Relaxed structures from a DFT study of these cases:
- trimethylaluminium adsorbed on a disordered RuO2 layer on Ru(0001), with 3.8 OH per nm² (a model of ruthenium's native oxide)
- the reaction AlMe3 → AlMe2* + Me* (AlMe3 = trimethylaluminium) on a disordered RuO2 layer on Ru(0001), with 3.8 OH per nm² (a model of ruthenium's native oxide)
- the reaction O-H* + AlMe3 → O-AlMe2* + CH4 (AlMe3 = trimethylaluminium) on a disordered RuO2 layer on Ru(0001), with 3.8 OH per nm² (a model of ruthenium's native oxide)
- the reaction AlMe3 → C3H8Al* + H* (by C-H scission; AlMe3 = trimethylaluminium) on a disordered RuO2 layer on Ru(0001), with 3.8 OH per nm² (a model of ruthenium's native oxide)

They can include metastable forms and reference structures, such as a clean host or a free molecule. Learned potentials proposed many of the starting structures, and made any amorphous part.

A slab (AlC3H15O35Ru91, net moment 5 μB), relaxed in r2SCAN+rVV10 with the first 25 atoms held:
145
Lattice="13.485 0 0 -6.7425 11.6784 0 0 0 30" pbc="T T F"
Ru 1.348 0.779 6
Ru 4.045 0.779 6
Ru 6.742 0.779 6
Ru 9.44 0.779 6
Ru 12.136 0.779 6
Ru 0 3.114 6
Ru 2.697 3.114 6
Ru 5.394 3.114 6
Ru 8.091 3.114 6
Ru 10.788 3.114 6
Ru -1.348 5.45 6
Ru 1.348 5.45 6
Ru 4.045 5.45 6
Ru 6.742 5.45 6
Ru 9.44 5.45 6
Ru -2.697 7.786 6
Ru 0 7.786 6
Ru 2.697 7.786 6
Ru 5.394 7.786 6
Ru 8.091 7.786 6
Ru -4.045 10.121 6
Ru -1.348 10.121 6
Ru 1.348 10.121 6
Ru 4.045 10.121 6
Ru 6.742 10.121 6
Ru 5.385 1.562 8.03
Ru 1.333 3.896 8.027
Ru 4.034 3.902 8.037
Ru 9.431 3.879 8.013
Ru -2.677 6.22 8.027
Ru -0.024 6.24 8.034
Ru -4.045 8.543 8.036
Ru -1.346 8.567 8.043
Ru 1.362 8.58 8.04
Ru 6.742 8.558 8.017
Ru -5.378 10.919 8.03
Ru -2.704 10.892 8.029
Ru -0.001 1.543 8.072
Ru 8.101 1.548 8.066
Ru 10.783 1.544 8.076
Ru 2.668 1.566 8.069
Ru -1.36 3.904 8.064
Ru 6.744 3.879 8.061
Ru 2.727 6.243 8.053
Ru 5.413 6.209 8.072
Ru 8.075 6.235 8.053
Ru 4.069 8.587 8.072
Ru 0.004 10.893 8.059
Ru 2.713 10.891 8.094
Ru 5.39 10.913 8.068
Ru 9.446 5.414 10.037
Ru 1.343 5.52 10.027
Ru 6.686 0.755 10.106
Ru 4.035 0.863 10.097
Ru 5.377 3.088 10.106
Ru 8.094 3.058 10.114
Ru 10.739 3.094 10.058
Ru -0.038 3.193 10.088
Ru 2.603 3.166 10.129
Ru 6.777 5.353 10.144
Ru 4.101 5.451 10.15
Ru -2.694 7.732 10.081
Ru 5.422 7.688 10.149
Ru 0.007 7.817 10.112
Ru 2.768 7.799 10.126
Ru 8.167 7.774 10.123
Ru -3.995 10.061 10.091
Ru -1.31 10.14 10.136
Ru 6.828 10.251 10.056
Ru 1.305 0.831 10.205
Ru 9.436 0.837 10.207
Ru 12.163 0.807 10.195
Ru -1.314 5.453 10.213
Ru 1.248 10.045 10.166
Ru 4.249 10.044 10.287
O 2.605 10.75 11.419
O -0.625 4.241 11.828
O -2.778 9.876 11.791
O 6.579 0.573 12.023
O 3.994 1.284 11.979
O 8.899 2.2 11.961
O 9.571 5.102 11.963
O 1.203 6 12.001
O 5.683 7.371 12.049
O 2.222 3.415 12.08
O 8.431 7.628 12.126
O 2.917 7.927 12.118
O 1.275 0.996 12.246
O 11.881 1.092 12.226
Ru 6.815 8.907 12.229
O 5.081 9.929 12.191
Ru 4.107 3.246 12.345
O 6.905 4.774 12.273
Ru -3.933 11.499 12.344
Ru 6.865 2.465 12.444
O 4.165 5.268 12.354
Ru 6.503 11.337 12.369
Ru -0.27 7.405 12.52
Ru -3.033 8.025 12.599
Ru -0.856 10.445 12.72
Ru -2.153 5.469 12.801
Ru 1.691 9.384 12.757
O -5.416 10.242 12.908
Ru 0.903 4.458 13.16
Ru 2.686 6.348 13.248
Ru 8.265 5.84 13.253
O -1.412 8.667 13.415
O 5.344 2.729 13.54
O 11.002 3.703 13.462
Ru 5.806 5.951 13.476
Ru 9.316 2.763 13.814
O -3.408 6.557 13.838
O 0.613 10.57 13.818
Ru 12.062 2.072 13.853
O 1.179 7.76 13.92
O -2.488 11.215 13.863
O -0.459 5.808 13.965
H 3.361 10.987 14.006
H 7.708 0.744 14.112
O 0.165 2.933 14.081
H 4.513 0.424 14.159
O 7.64 1.718 14.216
H 3.873 9.27 14.191
C 3.048 9.973 14.242
O 7.139 7.006 14.326
O 12.886 0.249 14.379
O 8.431 4.271 14.357
O 2.504 4.635 14.422
O 4.288 6.906 14.425
H 0.24 0.381 14.843
O 10.538 1.863 14.908
H 6.441 4.16 15.018
O 5.692 4.776 14.97
H 2.507 9.929 15.186
H 2.241 4.832 15.332
H 4.256 6.506 15.307
Al 0.157 6.963 15.337
H -2.237 7.834 15.795
H -1.061 9.113 16.035
C -1.235 8.042 16.174
H 2.423 6.283 16.579
C 1.343 6.128 16.677
H 1.166 5.059 16.851
H -1.24 7.847 17.251
H 1.075 6.608 17.624

A slab (H6O35Ru91, net moment 0.6 μB), relaxed in r2SCAN+rVV10 with the first 25 atoms held:
132
Lattice="13.485 0 0 -6.7425 11.6784 0 0 0 30" pbc="T T F"
Ru 1.348 0.779 6
Ru 4.045 0.779 6
Ru 6.742 0.779 6
Ru 9.439 0.779 6
Ru 12.136 0.779 6
Ru 0 3.114 6
Ru 2.697 3.114 6
Ru 5.394 3.114 6
Ru 8.091 3.114 6
Ru 10.788 3.114 6
Ru -1.349 5.45 6
Ru 1.348 5.45 6
Ru 4.045 5.45 6
Ru 6.742 5.45 6
Ru 9.439 5.45 6
Ru -2.697 7.786 6
Ru 0 7.786 6
Ru 2.697 7.786 6
Ru 5.394 7.786 6
Ru 8.091 7.786 6
Ru -4.046 10.121 6
Ru -1.349 10.121 6
Ru 1.348 10.121 6
Ru 4.045 10.121 6
Ru 6.742 10.121 6
Ru 5.384 1.562 8.03
Ru 1.339 3.908 8.026
Ru 4.037 3.902 8.038
Ru 9.431 3.881 8.016
Ru -2.678 6.225 8.026
Ru -0.013 6.244 8.048
Ru 2.724 6.228 8.049
Ru -4.041 8.545 8.042
Ru 1.351 8.569 8.028
Ru 6.748 8.555 8.018
Ru -5.374 10.918 8.04
Ru -2.701 10.888 8.04
Ru 0.006 1.534 8.062
Ru 10.778 1.547 8.07
Ru 2.665 1.561 8.071
Ru 8.096 1.55 8.066
Ru -1.36 3.9 8.051
Ru 6.743 3.881 8.063
Ru 5.409 6.208 8.074
Ru 8.075 6.237 8.055
Ru -1.34 8.567 8.055
Ru 4.076 8.591 8.065
Ru -0.003 10.892 8.061
Ru 2.713 10.889 8.101
Ru 5.388 10.913 8.066
Ru 9.433 5.42 10.038
Ru 6.678 0.758 10.108
Ru 4.029 0.878 10.109
Ru 5.383 3.087 10.108
Ru 8.097 3.059 10.116
Ru 10.743 3.099 10.055
Ru -0.033 3.179 10.058
Ru 2.592 3.159 10.12
Ru 6.775 5.366 10.146
Ru 1.36 5.532 10.06
Ru -2.681 7.74 10.092
Ru 5.438 7.7 10.14
Ru 0.01 7.796 10.136
Ru 2.761 7.797 10.075
Ru 8.17 7.78 10.133
Ru 1.249 10.03 10.147
Ru -4 10.069 10.102
Ru 6.816 10.249 10.056
Ru 1.304 0.831 10.234
Ru 12.16 0.805 10.166
Ru 9.426 0.856 10.197
Ru -1.293 5.435 10.185
Ru 4.097 5.462 10.159
Ru -1.304 10.119 10.165
Ru 4.253 10.056 10.28
O 2.598 10.792 11.382
O -0.654 4.175 11.742
O -2.691 9.935 11.819
O 6.538 0.622 12.038
O 3.991 1.342 11.989
O 8.831 2.204 11.96
O 9.479 5.111 11.953
O 2.985 8.075 12.019
O 2.208 3.439 12.106
O 1.329 5.99 12.067
O 5.711 7.407 12.056
O 8.441 7.676 12.146
O 11.866 1.109 12.191
Ru 6.831 8.955 12.249
O 5.085 9.978 12.226
O 1.281 1.043 12.268
Ru 4.084 3.299 12.333
O 6.868 4.85 12.287
Ru -3.918 11.531 12.337
O 4.148 5.337 12.375
Ru 6.523 11.381 12.371
Ru 6.82 2.522 12.479
Ru -2.991 8.074 12.612
Ru -2.18 5.471 12.693
Ru -0.143 7.409 12.652
Ru 1.681 9.441 12.681
Ru -0.803 10.511 12.787
O -5.39 10.285 12.897
Ru 0.78 4.392 13.125
Ru 8.249 5.883 13.269
Ru 2.826 6.615 13.312
O 10.967 3.673 13.357
O -1.36 8.677 13.45
Ru 5.782 6.072 13.463
O 5.287 2.816 13.637
O -0.529 5.767 13.731
Ru 12.019 2.052 13.83
Ru 9.261 2.796 13.784
O -3.366 6.563 13.79
O 0.743 10.614 13.823
O 1.367 7.886 13.854
O -2.462 11.265 13.874
H 7.687 0.79 14.126
H 4.517 0.478 14.177
O 7.591 1.76 14.237
O 0.041 2.993 14.17
O 12.841 0.245 14.379
O 8.416 4.307 14.359
O 4.284 6.989 14.37
O 7.175 7.011 14.399
O 2.247 4.995 14.49
H 5.555 3.879 14.769
H 5.416 11.359 14.766
O 10.468 1.857 14.858
O 5.701 4.798 15.133
H 1.797 5.306 15.287
H 4.892 5.057 15.597

A slab (AlC2H11O35Ru91, net moment 3 μB), relaxed in r2SCAN+rVV10 with the first 25 atoms held:
140
Lattice="13.485 0 0 -6.7425 11.6784 0 0 0 30" pbc="T T F"
Ru 1.348 0.779 6
Ru 4.045 0.779 6
Ru 6.742 0.779 6
Ru 9.439 0.779 6
Ru 12.136 0.779 6
Ru 0 3.114 6
Ru 2.697 3.114 6
Ru 5.394 3.114 6
Ru 8.091 3.114 6
Ru 10.788 3.114 6
Ru -1.349 5.45 6
Ru 1.348 5.45 6
Ru 4.045 5.45 6
Ru 6.742 5.45 6
Ru 9.439 5.45 6
Ru -2.697 7.786 6
Ru 0 7.786 6
Ru 2.697 7.786 6
Ru 5.394 7.786 6
Ru 8.091 7.786 6
Ru -4.046 10.121 6
Ru -1.349 10.121 6
Ru 1.348 10.121 6
Ru 4.045 10.121 6
Ru 6.742 10.121 6
Ru 5.386 1.56 8.031
Ru 1.336 3.896 8.021
Ru 4.037 3.901 8.036
Ru 9.431 3.881 8.018
Ru -2.684 6.223 8.021
Ru -0.022 6.245 8.033
Ru 2.729 6.237 8.046
Ru -4.045 8.545 8.038
Ru -1.346 8.568 8.05
Ru 6.745 8.558 8.017
Ru -5.374 10.917 8.036
Ru -2.7 10.889 8.036
Ru 0.006 1.539 8.069
Ru 8.097 1.549 8.068
Ru 10.781 1.545 8.074
Ru 2.668 1.563 8.07
Ru -1.36 3.896 8.057
Ru 6.746 3.882 8.063
Ru 5.413 6.209 8.068
Ru 8.073 6.235 8.057
Ru 1.35 8.572 8.052
Ru 4.071 8.591 8.062
Ru 0.006 10.891 8.067
Ru 2.711 10.888 8.102
Ru 5.392 10.915 8.063
Ru 9.433 5.423 10.044
Ru 1.34 5.526 10.019
Ru 6.686 0.754 10.113
Ru 4.036 0.868 10.101
Ru 5.379 3.09 10.107
Ru 8.098 3.061 10.121
Ru 10.743 3.093 10.059
Ru -0.033 3.189 10.074
Ru 2.605 3.169 10.123
Ru 4.105 5.451 10.146
Ru -2.689 7.74 10.077
Ru 5.426 7.697 10.133
Ru -0.023 7.794 10.129
Ru 2.773 7.791 10.094
Ru 8.171 7.779 10.128
Ru -3.995 10.068 10.098
Ru 6.825 10.259 10.057
Ru 1.312 0.828 10.222
Ru 12.163 0.81 10.181
Ru 9.429 0.85 10.199
Ru -1.307 5.439 10.166
Ru 6.771 5.363 10.153
Ru 1.246 10.018 10.187
Ru -1.305 10.124 10.155
Ru 4.258 10.052 10.275
O 2.613 10.775 11.401
O -0.625 4.273 11.767
O -2.705 9.881 11.811
O 6.586 0.58 12.036
O 3.999 1.299 11.978
O 8.864 2.191 11.962
O 9.481 5.129 11.968
O 1.185 6.073 11.977
O 5.697 7.409 12.033
O 2.951 7.945 12.046
O 2.239 3.457 12.079
O 8.473 7.669 12.128
O 11.893 1.107 12.205
Ru 6.844 8.931 12.23
O 5.108 9.953 12.192
O 1.309 1.018 12.259
Ru 4.117 3.255 12.342
O 6.849 4.85 12.307
O 4.175 5.266 12.339
Ru -3.907 11.499 12.343
Ru 6.539 11.366 12.376
Ru 6.839 2.479 12.474
Ru -2.966 8.034 12.63
Ru -2.152 5.504 12.713
Ru -0.234 7.521 12.722
Ru 1.781 9.445 12.782
Ru -0.808 10.433 12.766
O -5.387 10.264 12.913
Ru 0.857 4.527 13.118
Ru 2.696 6.372 13.198
O 10.974 3.688 13.308
Ru 8.233 5.897 13.267
Ru 5.763 6.051 13.508
O 5.32 2.751 13.579
O -1.425 8.717 13.599
H 3.502 10.902 13.627
Ru 12.055 2.107 13.811
Ru 9.291 2.805 13.782
O -0.534 5.833 13.77
O -3.387 6.547 13.821
O 0.69 10.588 13.855
O -2.44 11.249 13.858
O 0.115 3.016 14.046
O 1.424 7.837 13.993
H 4.551 0.463 14.145
H 7.702 0.783 14.141
O 7.626 1.756 14.245
O 8.407 4.313 14.344
O 7.114 7.12 14.315
O 12.933 0.334 14.389
O 4.157 7.064 14.36
C 3.314 10.134 14.375
O 2.393 4.755 14.464
H 4.338 9.772 14.585
O 10.532 1.92 14.878
H 5.535 11.482 14.86
H 6.375 4.213 14.977
O 5.652 4.864 14.977
Al 2.955 8.195 15.044
H 2.863 10.615 15.247
H 2.121 4.988 15.361
C 2.668 8.164 16.949
H 2.315 7.184 17.279
H 1.926 8.899 17.267
H 3.596 8.364 17.491

A slab (AlC2H11O35Ru91, net moment 2.9 μB), relaxed in r2SCAN+rVV10 with the first 25 atoms held:
140
Lattice="13.485 0 0 -6.7425 11.6784 0 0 0 30" pbc="T T F"
Ru 1.348 0.779 6
Ru 4.045 0.779 6
Ru 6.742 0.779 6
Ru 9.44 0.779 6
Ru 12.136 0.779 6
Ru 0 3.114 6
Ru 2.697 3.114 6
Ru 5.394 3.114 6
Ru 8.091 3.114 6
Ru 10.788 3.114 6
Ru -1.348 5.45 6
Ru 1.348 5.45 6
Ru 4.045 5.45 6
Ru 6.742 5.45 6
Ru 9.44 5.45 6
Ru -2.697 7.786 6
Ru 0 7.786 6
Ru 2.697 7.786 6
Ru 5.394 7.786 6
Ru 8.091 7.786 6
Ru -4.045 10.121 6
Ru -1.348 10.121 6
Ru 1.348 10.121 6
Ru 4.045 10.121 6
Ru 6.742 10.121 6
Ru 5.386 1.561 8.031
Ru 1.337 3.896 8.022
Ru 4.036 3.901 8.036
Ru 9.431 3.881 8.018
Ru -2.683 6.223 8.022
Ru -0.022 6.245 8.034
Ru 2.728 6.237 8.046
Ru -4.045 8.545 8.038
Ru 6.744 8.556 8.015
Ru -5.372 10.918 8.033
Ru -2.7 10.889 8.034
Ru 0.007 1.537 8.073
Ru 10.78 1.546 8.074
Ru 2.664 1.561 8.071
Ru 8.097 1.551 8.068
Ru -1.36 3.897 8.058
Ru 6.746 3.882 8.062
Ru 5.412 6.208 8.068
Ru 8.074 6.236 8.057
Ru -1.345 8.568 8.05
Ru 1.35 8.572 8.053
Ru 4.07 8.591 8.061
Ru 0.007 10.891 8.066
Ru 2.712 10.889 8.1
Ru 5.392 10.914 8.061
Ru 9.434 5.424 10.044
Ru 1.34 5.527 10.022
Ru 6.686 0.755 10.112
Ru 4.035 0.868 10.099
Ru 5.381 3.091 10.106
Ru 8.098 3.062 10.121
Ru 10.742 3.095 10.06
Ru -0.034 3.191 10.076
Ru 2.602 3.168 10.125
Ru 4.104 5.452 10.147
Ru -2.689 7.741 10.077
Ru 5.428 7.699 10.129
Ru -0.022 7.795 10.131
Ru 2.772 7.792 10.094
Ru 8.172 7.781 10.128
Ru -3.99 10.068 10.096
Ru 6.828 10.255 10.051
Ru 1.306 0.83 10.247
Ru 12.158 0.81 10.178
Ru 9.428 0.852 10.198
Ru -1.307 5.439 10.167
Ru 6.771 5.363 10.153
Ru 1.247 10.02 10.185
Ru -1.303 10.126 10.153
Ru 4.26 10.052 10.274
O 2.618 10.779 11.397
O -0.62 4.274 11.772
O -2.705 9.882 11.811
O 6.585 0.582 12.035
O 4.003 1.303 11.976
O 8.86 2.196 11.961
O 9.486 5.139 11.968
O 1.186 6.078 11.982
O 5.703 7.415 12.028
O 2.953 7.949 12.047
O 2.241 3.463 12.082
O 8.483 7.674 12.127
O 11.898 1.101 12.202
Ru 6.853 8.934 12.234
O 5.121 9.96 12.191
O 1.319 1.036 12.28
Ru 4.119 3.261 12.34
O 6.851 4.854 12.307
O 4.176 5.27 12.341
Ru -3.901 11.501 12.338
Ru 6.553 11.371 12.359
Ru 6.836 2.482 12.474
Ru -2.961 8.035 12.63
Ru -2.145 5.509 12.716
Ru -0.233 7.527 12.73
Ru 1.786 9.452 12.784
Ru -0.808 10.434 12.763
O -5.377 10.268 12.925
Ru 0.861 4.531 13.125
Ru 2.697 6.377 13.202
O 10.971 3.692 13.303
Ru 8.236 5.903 13.265
Ru 5.765 6.06 13.505
O 5.317 2.755 13.581
O -1.424 8.722 13.606
H 3.501 10.973 13.628
Ru 12.049 2.108 13.806
Ru 9.291 2.813 13.782
O -0.529 5.834 13.777
O -3.383 6.55 13.824
O 0.687 10.592 13.854
O -2.436 11.26 13.861
O 1.434 7.849 14
H 4.565 0.478 14.128
H 7.704 0.789 14.146
O 0.123 3.006 14.059
O 7.627 1.762 14.245
O 8.41 4.323 14.343
O 7.119 7.13 14.308
C 3.285 10.177 14.337
O 12.893 0.294 14.369
O 4.162 7.078 14.353
O 2.391 4.765 14.476
H 4.316 9.85 14.573
H 0.239 0.443 14.841
O 10.538 1.939 14.878
H 6.375 4.223 14.978
O 5.654 4.876 14.976
Al 2.983 8.233 15.032
H 2.805 10.634 15.208
H 2.112 5.013 15.367
C 2.693 8.24 16.937
H 1.828 8.849 17.209
H 2.523 7.232 17.324
H 3.564 8.639 17.464

A slab (H6O35Ru91, net moment 0.2 μB), relaxed in r2SCAN+rVV10 with the first 25 atoms held:
132
Lattice="13.485 0 0 -6.7425 11.6784 0 0 0 30" pbc="T T F"
Ru 1.348 0.779 6
Ru 4.045 0.779 6
Ru 6.742 0.779 6
Ru 9.439 0.779 6
Ru 12.136 0.779 6
Ru 0 3.114 6
Ru 2.697 3.114 6
Ru 5.394 3.114 6
Ru 8.091 3.114 6
Ru 10.788 3.114 6
Ru -1.349 5.45 6
Ru 1.348 5.45 6
Ru 4.045 5.45 6
Ru 6.742 5.45 6
Ru 9.439 5.45 6
Ru -2.697 7.786 6
Ru 0 7.786 6
Ru 2.697 7.786 6
Ru 5.394 7.786 6
Ru 8.091 7.786 6
Ru -4.046 10.121 6
Ru -1.349 10.121 6
Ru 1.348 10.121 6
Ru 4.045 10.121 6
Ru 6.742 10.121 6
Ru 5.384 1.562 8.03
Ru -1.361 3.9 8.049
Ru 1.338 3.909 8.025
Ru 4.037 3.901 8.038
Ru 9.429 3.88 8.016
Ru -2.678 6.226 8.025
Ru -0.012 6.244 8.049
Ru -4.041 8.545 8.04
Ru 1.351 8.57 8.029
Ru 6.747 8.555 8.018
Ru -5.376 10.917 8.04
Ru -2.7 10.888 8.04
Ru 0.006 1.533 8.062
Ru 10.778 1.548 8.069
Ru 2.665 1.561 8.069
Ru 8.096 1.55 8.066
Ru 6.743 3.881 8.062
Ru 2.724 6.226 8.051
Ru 5.409 6.208 8.076
Ru 8.074 6.238 8.054
Ru -1.34 8.567 8.055
Ru 4.076 8.59 8.067
Ru -0.003 10.891 8.061
Ru 2.712 10.89 8.102
Ru 5.388 10.914 8.068
Ru 9.437 5.421 10.035
Ru 6.679 0.759 10.108
Ru 4.027 0.877 10.105
Ru 5.392 3.086 10.11
Ru 8.088 3.055 10.118
Ru 10.743 3.1 10.054
Ru -0.036 3.179 10.056
Ru 2.586 3.153 10.119
Ru 6.776 5.367 10.146
Ru 1.36 5.532 10.063
Ru -2.681 7.742 10.09
Ru 5.438 7.7 10.147
Ru 0.013 7.796 10.137
Ru 2.76 7.796 10.076
Ru 8.171 7.781 10.131
Ru 1.25 10.03 10.149
Ru -4.001 10.073 10.1
Ru 6.815 10.246 10.056
Ru 1.305 0.829 10.233
Ru 12.159 0.804 10.166
Ru 9.427 0.858 10.198
Ru -1.296 5.437 10.184
Ru 4.098 5.461 10.162
Ru -1.304 10.116 10.167
Ru 4.251 10.058 10.28
O 2.6 10.796 11.382
O -0.661 4.173 11.743
O -2.683 9.933 11.818
O 9.498 5.103 11.949
O 6.538 0.623 12.041
O 3.992 1.336 11.984
O 8.826 2.211 11.975
O 2.993 8.08 12.016
O 2.194 3.439 12.102
O 1.334 5.986 12.073
O 5.709 7.408 12.069
O 8.446 7.68 12.144
O 11.869 1.12 12.194
Ru 6.829 8.956 12.248
O 5.084 9.982 12.227
O 1.286 1.042 12.269
Ru 4.074 3.307 12.316
O 6.879 4.856 12.285
Ru -3.917 11.525 12.337
O 4.161 5.335 12.369
Ru 6.523 11.386 12.37
Ru 6.818 2.522 12.479
Ru -2.978 8.07 12.609
Ru -2.167 5.467 12.702
Ru -0.133 7.408 12.656
Ru 1.688 9.439 12.681
Ru -0.797 10.511 12.788
O -5.394 10.286 12.897
Ru 0.783 4.383 13.122
Ru 8.271 5.89 13.255
Ru 2.855 6.614 13.31
O 10.976 3.686 13.386
O -1.351 8.676 13.45
Ru 5.81 6.066 13.474
O 5.26 2.798 13.618
O -0.518 5.775 13.737
Ru 12.026 2.058 13.835
Ru 9.266 2.792 13.793
O -3.358 6.564 13.793
O 1.384 7.881 13.849
O 0.748 10.613 13.824
O -2.459 11.267 13.869
H 7.672 0.805 14.146
H 4.516 0.482 14.167
O 0.042 3.007 14.189
O 7.58 1.775 14.251
O 4.314 6.988 14.348
O 12.846 0.249 14.377
O 8.4 4.31 14.385
O 2.271 4.978 14.441
O 7.211 6.996 14.42
H 5.539 3.883 14.746
O 10.466 1.838 14.848
H 5.423 11.364 14.769
O 5.861 4.751 15.112
H 6.813 4.578 15.275
H 1.894 5.249 15.288

A slab (AlC3H15O35Ru91, net moment 2.6 μB), relaxed in r2SCAN+rVV10 with the first 25 atoms held:
145
Lattice="13.485 0 0 -6.7425 11.6784 0 0 0 30" pbc="T T F"
Ru 1.348 0.779 6
Ru 4.045 0.779 6
Ru 6.742 0.779 6
Ru 9.44 0.779 6
Ru 12.136 0.779 6
Ru 0 3.114 6
Ru 2.697 3.114 6
Ru 5.394 3.114 6
Ru 8.091 3.114 6
Ru 10.788 3.114 6
Ru -1.348 5.45 6
Ru 1.348 5.45 6
Ru 4.045 5.45 6
Ru 6.742 5.45 6
Ru 9.44 5.45 6
Ru -2.697 7.786 6
Ru 0 7.786 6
Ru 2.697 7.786 6
Ru 5.394 7.786 6
Ru 8.091 7.786 6
Ru -4.045 10.121 6
Ru -1.348 10.121 6
Ru 1.348 10.121 6
Ru 4.045 10.121 6
Ru 6.742 10.121 6
Ru 5.385 1.56 8.033
Ru 1.335 3.903 8.027
Ru 4.036 3.9 8.035
Ru 9.43 3.878 8.017
Ru -2.682 6.223 8.018
Ru -0.019 6.243 8.036
Ru -4.047 8.545 8.039
Ru -1.347 8.568 8.043
Ru 6.743 8.555 8.018
Ru -5.374 10.918 8.033
Ru -2.703 10.892 8.032
Ru 0.004 1.541 8.068
Ru 8.097 1.549 8.069
Ru 10.783 1.544 8.073
Ru 2.67 1.564 8.069
Ru -1.361 3.897 8.056
Ru 6.744 3.879 8.061
Ru 2.725 6.237 8.053
Ru 5.409 6.209 8.072
Ru 8.073 6.236 8.053
Ru 1.354 8.574 8.056
Ru 4.072 8.588 8.069
Ru 0.009 10.892 8.073
Ru 2.712 10.886 8.098
Ru 5.394 10.916 8.065
Ru 9.436 5.419 10.033
Ru 1.339 5.533 10.037
Ru 6.682 0.752 10.116
Ru 4.034 0.867 10.108
Ru 5.386 3.089 10.11
Ru 8.096 3.054 10.123
Ru 10.744 3.09 10.057
Ru -0.036 3.19 10.076
Ru 2.598 3.169 10.121
Ru 6.771 5.357 10.143
Ru -2.694 7.736 10.071
Ru 5.423 7.69 10.148
Ru -0.03 7.798 10.118
Ru 2.768 7.8 10.103
Ru 8.168 7.776 10.13
Ru -3.987 10.062 10.098
Ru -1.309 10.123 10.131
Ru 6.831 10.253 10.054
Ru 1.317 0.832 10.204
Ru 9.433 0.847 10.205
Ru 12.168 0.81 10.18
Ru -1.311 5.442 10.163
Ru 4.099 5.454 10.152
Ru 1.248 10.034 10.193
Ru 4.266 10.049 10.273
O 2.647 10.792 11.394
O -0.619 4.276 11.776
O -2.757 9.851 11.812
O 9.492 5.093 11.947
O 6.584 0.546 12.031
O 3.997 1.327 11.981
O 8.836 2.18 11.964
O 1.165 6.11 12.011
O 2.223 3.475 12.082
O 5.704 7.398 12.06
O 2.892 7.992 12.077
O 1.314 1.013 12.239
O 11.902 1.112 12.208
O 8.451 7.638 12.15
Ru 6.849 8.937 12.232
O 5.119 9.941 12.184
Ru 4.094 3.283 12.328
O 6.856 4.833 12.269
Ru -3.895 11.509 12.349
O 4.133 5.311 12.357
Ru 6.542 11.37 12.378
Ru 6.829 2.45 12.475
Ru -3.018 8.007 12.627
Ru -2.166 5.479 12.708
Ru -0.382 7.477 12.69
Ru -0.815 10.369 12.737
Ru 1.869 9.515 12.836
O -5.378 10.265 12.903
Ru 0.854 4.544 13.134
O 10.969 3.663 13.312
Ru 8.239 5.849 13.258
Ru 2.685 6.422 13.254
Ru 5.769 6.044 13.448
O 5.282 2.743 13.617
O -1.488 8.693 13.622
H 3.863 10.898 13.743
Ru 12.069 2.102 13.822
Ru 9.288 2.763 13.788
O -0.554 5.815 13.798
O -3.41 6.505 13.828
O -2.417 11.253 13.834
O 1.271 7.87 13.936
O 0.629 10.58 13.869
H 4.61 0.476 14.061
H 7.682 0.75 14.149
O 0.122 3.02 14.06
C 3.127 10.243 14.205
O 7.614 1.724 14.251
O 4.24 7.042 14.319
O 12.972 0.343 14.377
O 8.375 4.261 14.366
O 7.172 6.951 14.413
O 2.393 4.795 14.5
H 5.507 3.852 14.731
O 10.537 1.908 14.888
H 1.077 8.014 14.879
H 5.649 11.44 14.887
O 5.792 4.733 15.098
H 2.641 10.741 15.053
Al 3.938 8.566 15.243
H 6.431 9.494 15.199
H 6.739 4.585 15.295
H 2.098 5.036 15.387
C 5.646 9.29 15.931
H 2.122 7.115 16.526
C 2.545 8.125 16.599
H 6.042 8.501 16.581
H 5.508 10.178 16.558
H 1.707 8.833 16.652
H 3.012 8.165 17.589
